Simulation summary

pristine (111) face of Cu₂O, ordered monolayer of the sulfonic acid C10H5F17O3S (R-SO3H → RSO3* + H*, R = 1H,1H,2H,2H-perfluorodecyl, H* on a surface anion), surface density 3.23 molecules per nm², 1 in each cell; rev-vdW-DF2 (remark: not checked against measurements; a non-stoichiometric surface may be more stable; includes a rearrangement of the surface); ΔE_rxn per molecule (vs uncoated surface + gas, negative if favourable): -2.86 eV; reaction energy per unit area relative to the uncoated surface and gas-phase molecules (negative = favorable): -9.2 eV/nm²
clean monoclinic HfO₂(001), ordered monolayer of the carboxylic acid C13H26O2 (R-COOH → RCOO* + H*, R = dodecyl, H* on a surface anion), surface density 3.79 molecules per nm², 1 in each cell; optB88-vdW on rev-vdW-DF2 geometries (remark: not checked against measurements; includes a rearrangement of the surface); ΔE_rxn per molecule (vs uncoated surface + gas, negative if favourable): -3.84 eV
pristine Cu(100), ordered monolayer of the thiol C4H10S (R-SH → RS* + ½ H2, R = butyl), surface density 5.26 molecules per nm², 2 in each cell; r2SCAN+rVV10 on rev-vdW-DF2 geometries (remark: not checked against measurements; without the metal adatoms that real thiolates bind); ΔE_rxn per molecule (vs uncoated surface + gas, negative if favourable): -1.93 eV
pristine W(110), ordered monolayer of the phosphonic acid C4H11O3P (R-PO(OH)2 → RPO3H* + ½ H2, R = butyl), surface density 3.54 molecules per nm², 1 in each cell; optB88-vdW on rev-vdW-DF2 geometries (remark: not checked against measurements); ΔE_rxn per molecule (vs uncoated surface + gas, negative if favourable): -3.16 eV
pristine Ta(110), ordered monolayer of the carboxylic acid C5H10O2 (R-COOH → RCOO* + ½ H2, R = butyl), surface density 4.35 molecules per nm², 1 in each cell; r2SCAN+rVV10 on rev-vdW-DF2 geometries (remark: not checked against measurements; a carboxylate has bent over, and binds through its carbon too); ΔE_rxn per molecule (vs uncoated surface + gas, negative if favourable): -3.98 eV
bare (101)-oriented anatase TiO₂ substrate, ordered monolayer of the thiol C12H23F3S (R-SH → RS* + H*, R = 12,12,12-trifluorododecyl, H* on a surface anion), surface density 2.58 molecules per nm², 1 in each cell; BEEF-vdW on rev-vdW-DF2 geometries (remark: not checked against measurements; protons moved, so the layer isn't quite the equation's product); ΔE_rxn per molecule (vs uncoated surface + gas, negative if favourable): -1.45 eV
pristine Co(0001), ordered monolayer of the alkyne C14H26 (R-C≡CH → RCC* + ½ H2, R = dodecyl), surface density 3.81 molecules per nm², 1 in each cell; rev-vdW-DF2 (remark: not checked against measurements); ΔE_rxn per molecule (vs uncoated surface + gas, negative if favourable): -3.00 eV; reaction energy per unit area relative to the uncoated surface and gas-phase molecules (negative = favorable): -11.4 eV/nm²; bare-substrate work function: 5.22 eV
hydroxylated α-Al₂O₃(0001) (15.3 bridging OH/nm²), ordered monolayer of the silanetriol C11H26O4Si (O-H* + R-Si(OH)3 → O-Si(OH)2R* + H2O, R = 11-hydroxyundecyl), surface density 3.41 molecules per nm², 2 in each cell; optB88-vdW on rev-vdW-DF2 geometries (remark: not checked against measurements; the silanes aren't cross-linked); ΔE_rxn per molecule (vs uncoated surface + gas, negative if favourable): -1.71 eV